Calculations on Zr substituting for Nb (next to 2 Al and 12 Nb) in Nb8Al in Fmmm (12.5% Zr) with SG4 yield an average DOS within approximately ±0.4 eV of the Fermi level of 1.127 states/eV per atom. Calculations on IrMgLi2O4 in P2/m with optB88-vdW yield an average DOS within approximately ±0.4 eV of the Fermi level of 0.503 states/eV per atom, a spin polarisation near the Fermi level of -5.73 % and a largest single-site spin moment (m_max) of 0.110 μ_B. With r2SCAN, we obtain for Cd substituting for Au in Lu2Au2In in P4/mbm (1 in 12) an average DOS within approximately ±0.4 eV of the Fermi level of 0.498 states/eV per atom. Calculations on a B_Pd^{×} center in PdRh2MgB in P4/mmm (30-atom supercell) with PBEsol yield an average DOS within approximately ±0.4 eV of the Fermi level of 0.635 states/eV per atom. Calculations on Mn substituting for Sc (site 3 of 5) in Sc12GaAl3 in P4/mmm (1 in 24) with PBEsol yield an average DOS within approximately ±0.4 eV of the Fermi level of 1.223 states/eV per atom, a M_tot per cell of 0.028 μ_B, a largest single-site spin moment (m_max) of 2.853 μ_B and a spin polarisation near the Fermi level of 7.55 %. Calculations on SbAs in Imm2 with HLE17 (remark: doubtful) yield an average DOS within approximately ±0.4 eV of the Fermi level of 0.109 states/eV per atom. With PBEsol, we obtain for HfNbRh6 in P4/mmm an average DOS within approximately ±0.4 eV of the Fermi level of 0.747 states/eV per atom and a mixing energy relative to NbRh3 and HfRh3 in the Pm-3m structure of -10.81 meV per atom. Calculations on Al3CuCo in R3m with HSE06 yield an average DOS within approximately ±0.4 eV of the Fermi level of 0.294 states/eV per atom, a spin polarisation near the Fermi level of -18.00 % and a largest single-site spin moment (m_max) of 1.874 μ_B.